DFT results

La3In5 in Cmcm was studied in PBEsol, where its E_f equals -0.57 eV per atom.
A neutral vacancy on the Sb sublattice in SbP in R3m, No. 160 (32-atom cell) was studied in HSE06+D3(BJ), where its calculated energy separation between the highest filled and lowest empty states equals 0.000 eV.
Within PBEsol, Pd4Bi4TeSe3 in R3 is found to have a V/N of 22.7 Å3/atom.
Within HSE06, TbB12 in Fm-3m (remark: doubtful: the run may have ended in a false, metastable or unconverged electronic or spin state) is found to have a N(E) within ~0.4 eV of E_F of 0.188 states/eV per atom and a maximum atom-resolved spin moment of 6.340 μ_B.
Within PET-OMat-S (machine-learned potential), Ta4TiTl3 in Cmmm, No. 65 is found to have an elastic Debye temperature θ_D of 228.4 K.
Experimentally, HfO2 (phase not stated) has a formation enthalpy of -271 kcal/mol, or -3.92 eV/atom (298 K). Within r2SCAN, cotunnite HfO2 in Pnma is found to have an E_f of -3.81 eV per atom.
SrNiAl2 in R3m was studied in PET-OMat-S (machine-learned potential) (remark: without LO-TO splitting), where its highest Γ-point phonon frequency equals 367 cm-1.
Within HSE06, a (101) film of Sc3Ru2Pt (about 12 Å thick ({310} on the underlying cubic axes), with Co for the outermost Ru) is found to have a total magnetic moment per atom of 0.10 μB/atom.
A (110) film of Ni3InAl2 (about 8 Å thick (on the ordered crystal's own axes), with Si for the outermost Al) was studied in HSE06, where its calculated energy band gap equals 0.00 eV.
Within optB88-vdW, Hf substituting for Ba in BaAuZn2Ga in I4mm (1 in 5) (remark: doubtful: it includes the strain energy of another functional's geometry) is found to have a substitution energy E_sub of 2.21 eV.
An Au-for-Pd substitution (next to 8 Pd and 4 Pt) in Pt2Pd3 in I4/mmm, No. 139 (1 in 15) was studied in SevenNet-l3i5 (machine-learned potential), where its substitution energy E_sub equals -0.04 eV.
Within LDA, Pd4NiIn5(110) surface in P4/mmm, No. 123 (4.5 Å film) is found to have a N(E) within ~0.2 eV of E_F of 0.495 states/eV per atom.
Li2BrI(010) surface in Cm, No. 8 (10.8 Å film) was studied in r2SCAN, where its E_vac − E_CBM equals 1.71 eV.
Within HSE06, neutral antisite Au on the Al sublattice in Mg2ScAu4Al in R-3m, No. 166 (32-atom cell) is found to have a N(E) within ~0.4 eV of E_F of 0.337 states/eV per atom.
Ti4VN4(001) surface in I4/m, No. 87 (6.3 Å film) was studied in vdW-DF-C09, where its total magnetic moment per atom equals 0.06 μB/atom.
Within PET-OMat-S (machine-learned potential), MnPdAl2(110) surface in P4/mmm, No. 123 (6.0 Å film) is found to have a γ_surf of 1.50 J/m^2.
Mg4La2PtCu(010) surface in Amm2, No. 38 (10.8 Å film) was studied in mBEEF, where its N(E) within ~0.2 eV of E_F equals 0.688 states/eV per atom.
Within AM05, CaY2Cu6(10-10) surface in P6/mmm, No. 191 (12.5 Å film) is found to have a work function Φ of 3.18 eV.
A Cu-for-Zn substitution in ZnCrPO5 in P-1, No. 2 (1 in 4) was studied in r2SCAN, where its total magnetization of the cell equals 1 μ_B and its maximum atom-resolved spin moment equals 2.471 μ_B.
Within SevenNet-l3i5 (machine-learned potential), ZnTiO3(010) surface in Cmc2_1, No. 36 (13.7 Å film) is found to have a γ_surf of 0.34 J/m^2.
A Si-for-Ge substitution in BaMg2AgGe in I4mm, No. 107 (1 in 5) was studied in LDA, where its N(E) within ~0.4 eV of E_F equals 0.444 states/eV per atom.
CoAg in P-3m1, No. 164 was studied in N12, where its N(E) within ~0.4 eV of E_F equals 0.781 states/eV per atom, its spin polarisation of the electronic states near the Fermi level equals -61.10 % and its maximum atom-resolved spin moment equals 1.661 μ_B.
Zn3CdSe8 in R-3, No. 148 was studied in PBEsol, where its calculated energy band gap equals 0.64 eV.
Within HSE06, Cr2CoB2(101) surface in P4/mbm, No. 127 (7.8 Å film) (remark: doubtful: it includes the strain energy of another functional's geometry) is found to have a γ_surf of 3.20 J/m^2.
Neutral antisite Co on the Sn sublattice in La5CoSn in P4/mmm, No. 123 (28-atom cell, from the pure elements) was studied in MACE-MPA-0 (machine-learned potential), where its E_form equals 2.54 eV.
Within r2SCAN, a Co-for-Mo substitution in wolframite-type NiMoO4 in P2/c, No. 13 (1 in 4) is found to have a total magnetization of the cell of 7.009 μ_B and a maximum atom-resolved spin moment of 1.296 μ_B.
Within r2SCAN+SOC, CaPt3B in Pm, No. 6 is found to have a N(E) within ~0.4 eV of E_F of 0.349 states/eV per atom.
The (010) surface of CoPS in P21/c (5.3 Å film) was studied in PBEsol, where its E_vac − E_CBM equals 4.86 eV.
A neutral Cs self-interstitial in Cs2SiH6 in P-3m1, No. 164 (54-atom cell) was studied in r2SCAN, where its calculated largest gap near E_F equals 2.549 eV and its calculated energy separation between the highest filled and lowest empty states equals 0.000 eV.
Cs3NaTe4 in Immm, No. 71 was studied in PET-MAD-S 1.6 (machine-learned potential), where its bulk modulus B equals 12 GPa.
W2TiSi2C5 in P3m1, No. 156 was studied in r2SCAN, where its N(E) within ~0.4 eV of E_F equals 0.399 states/eV per atom.
Ir4CuGa3(100) surface in I4/mmm, No. 139 (6.4 Å film) was studied in HISS, where its N(E) within ~0.2 eV of E_F equals 0.310 states/eV per atom.